amorphous Si3N4 with 4.3 NH2 and 4.3 NH per nm², carrying the product of Ru(PhEt)(Et-chd) → Ru(PhEt)* + Et-chd, reaction Ru(PhEt)* + H2 → RuH(PhEt·H)*, 1.16 nm² periodic slab, gas held at 10 Pa; transition-state theory on rev-vdW-DF2//r2SCAN+rVV10 (remark: not checked against measurements; a lower path may exist; a spin crossing wasn't calculated; includes a rearrangement of the surface; its edge-sharing tetrahedra may be unusually reactive; its electronic state is in doubt; one patch of a glass that a learned potential made; the path runs on past a lower product; the precursor's own reaction is doubtful; the product can fall back, so it assumes a further step that takes 1 s; the reference surface relaxed to a lower form; the slab has a lower form; the surface rearranged as it relaxed); log10 of the net rate per site in s⁻¹, ignoring competing reactions (150 °C) -8.3; log10 of the net rate per site in s⁻¹, ignoring competing reactions (250 °C) -6.7; log10 of the net rate per site in s⁻¹, ignoring competing reactions (350 °C) -5.6; log10 of the net rate per site in s⁻¹, ignoring competing reactions (450 °C) -5.3
amorphous HfO2 with a surface F density of 6.7 nm⁻², reaction MoCl5 → MoCl4* + Cl*, 1.19 nm² periodic slab, gas held at 10 Pa; transition-state theory on rev-vdW-DF2//r2SCAN+rVV10 (remark: this method missed its lab check on sticking probabilities; a lower path may exist; one patch of a glass that a learned potential made; the product can fall back, so it assumes a further step that takes 1 s; the slab has a lower form); log10 of the net rate per site in s⁻¹, ignoring competing reactions (150 °C) 4.1; log10 of the net rate per site in s⁻¹, ignoring competing reactions (250 °C) 2.1; log10 of the net rate per site in s⁻¹, ignoring competing reactions (350 °C) -0.4; log10 of the net rate per site in s⁻¹, ignoring competing reactions (450 °C) -2.2
model ruthenium native oxide, disordered RuO2 on Ru(0001), OH density 3.8 per nm², reaction Mo(NtBu)2(NMe2)2 → C12H29MoN4* + H* (by C-H scission; Mo(NtBu)2(NMe2)2 = bis(tert-butylimido)bis(dimethylamido)molybdenum), in-plane cell area 1.57 nm²; r2SCAN+rVV10 (remark: this method missed its lab check on barriers; includes a change of the surface's moments; one patch of a glass that a learned potential made); activation barrier (from the adsorbed state) 1.08 eV
bare W(110) surface, reaction SiMe2(tBu)(NMe2) → C8H20NSi* + H* (by C-H scission; SiMe2(tBu)(NMe2) = (tert-butyl)(dimethylamino)dimethylsilane), in-plane cell area 1.13 nm²; optB88-vdW//r2SCAN+rVV10 (remark: r2SCAN+rVV10 missed its lab check on barriers); activation barrier (from the adsorbed state) 0.44 eV; transition-state energy (relative to the separated reactants) -0.55 eV
amorphous SiO2 with 4.1 OH per nm², reaction O-[C3H9Si]* + Si(NCO)4 → O-Si(NCO)3* + [C3H9Si]NCO at a full inhibitor layer of (dimethylamino)trimethylsilane (bound by SiMe3(NMe2) + H* → SiC3H9* + C2H7N; 2.8 per nm²), 1.45 nm² cell; r2SCAN+rVV10 (remark: not checked against measurements; an unconfirmed saddle; one patch of a glass that a learned potential made; the slab has a lower form); transition-state energy (relative to the separated reactants) 1.76 eV; activation barrier (from the adsorbed state) 2.55 eV
a-Al2O3 (7.2 OH/nm²), reaction O-H* + InMe3 → O-InMe2* + CH4 (InMe3 = trimethylindium) at a full inhibitor layer of (dimethylamino)trimethylsilane (bound by SiMe3(NMe2) + H* → SiC3H9* + C2H7N; 2.7 per nm²), in-plane cell area 1.11 nm²; HSE06-D3(BJ)//r2SCAN+rVV10 (remark: not checked against measurements; from a constrained structure, not a true saddle; one patch of a glass that a learned potential made; the slab has a lower form); transition-state energy (relative to the separated reactants) 0.39 eV; activation barrier (from the adsorbed state) 1.16 eV; shift of the transition-state energy by the inhibitor (inhibited less uninhibited surface, each at its best site) 1.22 eV
bare Ru(0001) surface, TiBr4 adsorbed on a full inhibitor layer of aniline (bound by aniline → C6H6N* + ½ H2; 1.9 per nm²), 1.57 nm² periodic slab, gas held at 10 Pa; transition-state theory on rev-vdW-DF2//r2SCAN+rVV10 (remark: not checked against measurements; with estimated vibrations); log10 of the equilibrium fractional coverage by the intact molecule, ignoring reactions (400 °C) -4.5
bare Cu(111), reaction HfCp(NMe2)3 → Hf(C5H5)(NMe2)2* + NMe2* (HfCp(NMe2)3 = (cyclopentadienyl)tris(dimethylamido)hafnium) at a full inhibitor layer of isopropanol (bound by iPrOH → C3H7O* + ½ H2; 3.4 per nm²), less one molecule per cell,, 1.48 nm² cell, gas at 10 Pa; transition-state theory on optB88-vdW//r2SCAN+rVV10 (remark: not checked against measurements; a lower path may exist; the inhibitors move aside, over an unknown barrier; the product can fall back, so it assumes a further step that takes 1 s; with estimated vibrations); log10 of the net rate per site in s⁻¹, ignoring competing reactions (150 °C) -28.2; log10 of the net rate per site in s⁻¹, ignoring competing reactions (250 °C) -26.1; log10 of the net rate per site in s⁻¹, ignoring competing reactions (350 °C) -24.6
bare Mo(110), reaction C3H9Si* + H2 → C3H10Si + H* at a full inhibitor layer of (diethylamino)trimethylsilane (bound by SiMe3(NEt2) → C4H10N* + SiC3H9*; 1.3 per nm²), 1.54 nm² cell, gas at 10 Pa; transition-state theory on optB88-vdW//r2SCAN+rVV10 (remark: r2SCAN+rVV10 missed its lab check on layers' densities and losses; a barrierless path may exist; a lower path may exist; the saddle may be that of another motion); Arrhenius activation energy of the reaction from the adsorbed state (250 °C) 0.69 eV; log10 of the rate constant of the reaction from the adsorbed state in s⁻¹ (250 °C) 6.5; log10 of the reaction probability per collision (250 °C) -8.4
bare cubic TaN(100), distorted, bis(ethylbenzene)molybdenum adsorbed, 1.54 nm² cell, gas at 10 Pa; transition-state theory on optB88-vdW//r2SCAN+rVV10 (remark: not checked against measurements; a structure isn't fully relaxed; its electronic state is in doubt; the adsorbed molecule has a nearly broken bond; the ideal slab's distortion is peculiar to this cell); log10 of the equilibrium fractional coverage by the intact molecule, ignoring reactions (250 °C) -1.2
bare TiN(100) surface, tricarbonyl(trimethylenemethane)ruthenium adsorbed on a full inhibitor layer of p-toluidine (bound by toluidine → C7H8N* + ½ H2; 5.6 per nm²), 1.78 nm² periodic slab, gas held at 10 Pa; transition-state theory on optB88-vdW//r2SCAN+rVV10 (remark: not checked against measurements; its electronic state is in doubt; with estimated vibrations); log10 of the equilibrium fractional coverage by the intact molecule, ignoring reactions (250 °C) -9.9
amorphous WO3 with 4.1 OH per nm² (a model of tungsten's native oxide), carrying the product of O-H* + Ru(cymene)(chd) → O-Ru(chd)(cymene·H)*, H2 adsorbed, 1.46 nm² periodic slab, gas held at 10 Pa; transition-state theory on rev-vdW-DF2//r2SCAN+rVV10 (remark: not checked against measurements; one patch of a glass that a learned potential made); log10 of the equilibrium fractional coverage by the intact molecule, ignoring reactions (250 °C) -7.0
bare C54-TiSi2(001), dimethylbis(methylcyclopentadienyl)hafnium adsorbed, 1.57 nm² cell; optB88-vdW//r2SCAN+rVV10 (remark: not checked against measurements; includes a rearrangement of the surface; the slab has a lower form); molecular adsorption energy (negative if bound) -1.73 eV
amorphous TiO2 with 4.1 OH per nm², carrying the product of Ru(acac)2(CO)2 → Ru(acac)2(CO)* + CO, H2 adsorbed, in-plane cell area 1.46 nm²; r2SCAN+rVV10 (remark: one patch of a glass that a learned potential made); shortest distance from the molecule's H to the surface's H 2.25 Å; net Bader charge of the adsorbed molecule 0.01 e
a-Ta2O5 (4.7 OH/nm²), reaction O-H* + MoCp2H2 → O-MoH(C5H5)2* + H2 (MoCp2H2 = bis(cyclopentadienyl)dihydridomolybdenum), 1.27 nm² periodic slab, gas held at 10 Pa; transition-state theory on ωB97M-V//r2SCAN+rVV10 (remark: r2SCAN+rVV10 missed its lab check on sticking probabilities; a lower path may exist; a structure isn't fully relaxed; one patch of a glass that a learned potential made; the slab has a lower form); log10 of the net rate per site in s⁻¹, ignoring competing reactions (150 °C) -5.2; log10 of the net rate per site in s⁻¹, ignoring competing reactions (250 °C) -2.2; log10 of the net rate per site in s⁻¹, ignoring competing reactions (350 °C) -1.8; log10 of the net rate per site in s⁻¹, ignoring competing reactions (450 °C) -1.7
H-terminated Si0.5Ge0.5(100)-(2×1) (one H per dimer atom), reaction B2H6 → B2H5* + H* (opening one of the surface's Si-Ge bonds), in-plane cell area 1.22 nm²; HSE06-D3(BJ)//r2SCAN+rVV10 (remark: not checked against measurements; one random arrangement of the alloy); reaction energy (from the separated reactants to the adsorbed products) -0.04 eV